rVV10 run on SbGaTe3 (P21/m) (remark: doubtful: the gap is so narrow that the bands may be crossed or inverted) finished: calculated band gap = 0.13 eV
GGA-PBEsol run on PtCoGeSi (Pmn21) finished: average volume per atom = 13.8 Å³ per atom
mBEEF run on TaNbV10 (C2/m) (remark: doubtful: it includes the strain energy of another functional's geometry) finished: energy relative to the composition-weighted average of NbV5 and TaV5 in their P-3m1 forms = -0.353 meV atom⁻¹
GGA-PBEsol run on Zr2N2Te (P63/mmc), biaxially strained by +1% in the (0001) plane (remark: without LO-TO splitting) finished: highest Γ-point phonon frequency = 586 cm-1